Simulation summary

At the r²SCAN+rVV10 level, Co substituting for Pd in RhPdGa [I4mm] (1 in 9) shows a density of states within about 0.4 eV of the Fermi energy of 0.608 states/eV per atom, a spin polarisation of the electronic states near the Fermi level of -7.64 %, a net spin magnetization integrated over the cell of 2.249 μ_B and a highest spin moment of any atom of 1.973 μ_B.
At the SevenNet-0+D3(BJ) (machine-learned potential) level, the neutral point defect V_S (site 1 of 4) in WMo2SnS8 [P-6m2] (48-atom cell, from the pure elements) shows an E_form of 3.71 eV.
According to r²SCAN+rVV10, Ru3PtNi3Ge4 [P3m1] has a density of states within about 0.4 eV of the Fermi energy of 0.681 states/eV per atom.
According to r²SCAN+SOC, Hf substituting for Zr (15-fold site) in Zr3AlS [Cmcm] (1 in 18) (remark: doubtful: it includes the strain energy of another functional's geometry) has an energy of substitution of 0.26 eV.
According to HSE06, FeNb2S6 [C2/m] has a calculated band gap Eg of 0.00 eV.
According to MS-PBEl, the point defect Se_S (site 6 of 8) in ordered Cd0.125Zn0.875S [Pm] (1 in 16) has a calculated largest Eg near the Fermi energy of 2.242 eV and a calculated HOMO-LUMO energy gap ΔEHL of 2.242 eV.
At the HSE12s level, a (001)-oriented slab of CoNi2Al2 (about 7 Å thick (on the ordered crystal's own axes), with Pt for the outermost Ni) shows an E_vac − EF of 5.43 eV.
According to r2SCAN, the neutral point defect V_Cu (8-fold site) in ZrCu5 [P6/mmm] (36-atom cell, Cu-rich) has an E_form of 0.82 eV.
According to r²SCAN+SOC, La2Cu2O5 [Pbam] has a density of states within about 0.4 eV of the Fermi energy of 0.242 states/eV per atom.
According to HSE06, AlGa5P2As4 [C2/m] has a density of states within about 0.4 eV of the Fermi energy of 0.390 states/eV per atom.
According to BLYP, the point defect Mo_W in beta-WB (1 in 14) (remark: doubtful: it includes the strain energy of another functional's geometry) has an energy of substitution of -0.35 eV.
According to r2SCAN, Nb2Cu [I4/mcm] has a density of states within about 0.2 eV of the Fermi energy of 0.817 states/eV per atom.
At the r2SCAN level, Ba4MgAg2 [P6_3/mmc] shows a cell parameter a of 6.030 Å and a unit-cell parameter c of 17.88 Å.
According to r²SCAN+rVV10, the neutral point defect V_Ni (site 2 of 4) in TaFe2Ni9 [P4/mmm] (48-atom cell, from the pure elements) has an E_form of 1.81 eV.
According to r2SCAN, the point defect Cd_Ga (next to 2 Ga and 1 Zn) in Y3Zn2Ga4 [C2/m] (1 in 12) has a cell parameter a of 10.65 Å, a unit-cell edge length b of 4.349 Å, a unit-cell parameter c of 8.397 Å, a mean dopant-site bond length (CN = 3) of 2.608 Å and a change in cell volume per atom of 1.101 %.
At the PET-OMAD-S (machine-learned potential) level, Pt2ZnGe2 [P-3m1] shows a softest optical mode frequency at q = 0 (negative if unstable) of 64.93 1/cm.
According to r2SCAN, Sr2TaO4 [I4/mmm] has a cell parameter a of 4.007 Å, a unit-cell parameter c of 12.68 Å, a mass density of 6.853 g/cm^3, an average nearest-neighbor distance ⟨dNN⟩ of 2.138 Å and a shortest interatomic distance d_min of 2.004 Å.
At the LDA level, the neutral point defect V_Li in a sheet of LiH2N (48-atom cell) (remark: doubtful: the moment doesn't fit the electron count, so bands are partly filled on this k-mesh) shows a net spin magnetization integrated over the cell of 0.667 μ_B and a highest spin moment of any atom of 0.033 μ_B.
According to r2SCAN, a (001)-oriented slab of NbV6Mo2 (about 9 Å thick (on the ordered crystal's own axes), with Ti for the outermost V) has a density of states within about 0.2 eV of the Fermi energy of 1.174 states/eV per atom.
At the BEEF-vdW level, the ScBiSe3 (100) surface [P2_1/m] (13.0 Å film) shows an ionisation energy of 6.29 eV.
At the HSE06+D3(BJ) level, Pt3TeSe5 [Cm] (remark: doubtful: it includes the strain energy of another functional's geometry) shows a ΔEf of -0.45 eV per atom.
According to r2SCAN, the Mg2NiAg (110) surface [P4/mmm] (10.8 Å film) has an average nearest-neighbor distance ⟨dNN⟩ of 2.639 Å, a film thickness (nucleus to nucleus) of 8.891 Å and a shortest interatomic distance d_min of 2.467 Å.
According to TM, the neutral point defect Mn_V in Ti3VMn4 [P4/mmm] (32-atom cell) (remark: doubtful: the average over energy may be far from the value at the Fermi level itself, and can even change the other way) has a density of states within about 0.4 eV of the Fermi energy of 0.977 states/eV per atom.
At the r²SCANh level, the point defect P_As in chalcopyrite CdSnAs2 [I-42d] (1 in 20) shows a calculated largest Eg near the Fermi energy of 0.414 eV and a calculated HOMO-LUMO energy gap ΔEHL of 0.414 eV. Measurements on undoped CdSnAs2 (chalcopyrite, I-42d) find a band gap of 0.26 eV (0 K).